Simulation summary

DFT-PBEsol run on chalcopyrite ZnGeAs2 [I-42d], beryllium at the zinc position (Be_Zn), site fraction 1/8 (remark: doubtful) finished: substitutional energy = 0.02 eV
DFT-r2SCAN run on tetragonal LaPtPdAl2 [P4/nmm], (100) surface plane, 8.7 Å slab finished: electronic DOS in a window of about ±0.2 eV centered on the Fermi energy = 0.691 states/eV per atom